{"compound": "Y2Cu7Al3", "space_group": "P2/m", "method": "r2SCAN", "interband contribution to ε_2 at 3 eV": 10, "interband contribution to ε_2 at 5 eV": 8.0}
{"compound": "monoclinic PbCuOsO5", "space_group": "C2/c", "method": "r2SCAN", "magnitude of the spin contribution to the copper magnetic moment in the presence of SOC [Bohr magnetons]": 0.18, "magnitude of the spin contribution to the osmium magnetic moment in the presence of SOC [Bohr magnetons]": 0.23}
{"compound": "tetragonal Sr2Mg4Au3Zn", "space_group": "P-4m2", "method": "r2SCAN", "partial DOS of Sr 4d states at E_F per eV and Sr atom": 0.79, "partial DOS of Au 5d states at E_F per eV and Au atom": 0.043, "partial DOS of Zn 3d states at E_F per eV and Zn atom": 0.004}
{"compound": "hexagonal Hf3Zr3CoAl2", "space_group": "P-62m", "method": "r2SCAN", "average cobalt spin moment with its induced spin polarisation included [Bohr magnetons]": 0.45}
{"compound": "SiBr2F10", "space_group": "P21/c", "method": "r2SCAN+rVV10 shifted to the HSE06 gap", "refractive index for 589 nm light polarised parallel to the b-axis": 1.54, "589 nm refractive index for polarization 6° off the c-axis": 1.57, "refractive index (589 nm, nearly ⊥ bc plane)": 1.77}
{"compound": "cubic Cs2AgCeBr6", "space_group": "Fm-3m", "method": "r2SCAN+U", "closest Ag–Br contact distance [angstrom]": 2.84, "closest Ce–Br contact distance [angstrom]": 2.89, "closest Cs–Br contact distance [angstrom]": 4.05}
{"compound": "C11H12Cl2N6O", "space_group": "P-1", "method": "r2SCAN+rVV10", "Bader partial charge averaged over C sites [e]": 0.47, "Bader partial charge averaged over H sites [e]": 0.27, "Bader partial charge averaged over O sites [e]": -1.28, "Bader partial charge averaged over N sites [e]": -1.12, "Bader partial charge averaged over Cl sites [e]": -0.22}
{"compound": "tetragonal VFe6Co", "space_group": "P4/mmm", "method": "r2SCAN", "V 3d orbital occupancy per atom": 3.9, "occupied V 3d band centre relative to E_F [eV]": -2.53, "Fe 3d orbital occupancy per atom": 6.8, "occupied Fe 3d band centre relative to E_F [eV]": -2.61, "Co 3d orbital occupancy per atom": 7.7, "occupied Co 3d band centre relative to E_F [eV]": -2.76}
{"compound": "monoclinic Y6GeAs2Te3", "space_group": "C2/m", "method": "r2SCAN+rVV10", "remark": "metallic, and in good metals electrons carry most of the heat", "bulk-to-shear modulus ratio": 1.54, "longitudinal speed of sound [km s⁻¹]": 4.80, "shear sound velocity [km s⁻¹]": 2.83, "v_m [km s⁻¹]": 3.14, "Debye characteristic temperature [K]": 312, "glass limit of κ_lat [W/mK]": 0.65}
{"compound": "tetragonal Sr2Cu3O4Cl2", "space_group": "I4/mmm", "method": "r2SCAN", "T_CW [K]": -159}
{"compound": "CoFeO(BO3) warwickite", "space_group": "Pnma", "method": "r2SCAN+U", "effective density of states in the valence band at 300 K [cm^-3]": 3.8e+20, "ΔE to next VB (same spin) [eV]": 0.00, "absolute VBM↑–VBM↓ separation [eV]": 0.07}
{"compound": "Zr2PdSb3", "space_group": "P-4m2", "method": "r2SCAN", "EFG V_zz (Zr) [×10²¹ V/m²]": -1.56, "Zr quadrupolar asymmetry parameter η_Q": 0.45, "size of the Zr NMR quadrupolar coupling C_Q [MHz]": 6.65, "max. NQR freq. (Zr) [MHz]": 1.92, "EFG V_zz (Pd) [×10²¹ V/m²]": 9.76, "Pd quadrupolar asymmetry parameter η_Q": 0.00}
{"compound": "Mg2Mn3O7", "space_group": "P-1", "method": "r2SCAN+U", "C44 [GPa]": 74.6, "C55 [GPa]": 63.2, "C66 [GPa]": 84.8, "C14 [GPa]": 1.4, "C15 [GPa]": 11.3, "C16 [GPa]": 10.5}
{"compound": "tetragonal TlPdPS4", "space_group": "I4/mcm", "method": "r2SCAN+rVV10 shifted to the HSE06 gap", "long-wavelength refractive index": 2.39, "ε_∞": 5.72, "589 nm refractive index": 2.60, "double refraction at long wavelengths": 0.366, "optical birefringence at 589 nm": 0.518, "lowest photon energy with direct absorption coefficient α_dir ≥ 1 μm⁻¹ [eV]": 2.41}
{"compound": "VW3P8", "space_group": "Cm", "method": "r2SCAN", "partial DOS of V 3d states at E_F per eV and V atom": 0.88, "partial DOS of W 5d states at E_F per eV and W atom": 0.40, "partial DOS of P 3p states at E_F per eV and P atom": 0.079}
{"compound": "tetragonal V8Mn", "space_group": "I4/mmm", "method": "r2SCAN", "density of states at the Fermi level [per eV per atom]": 1.34}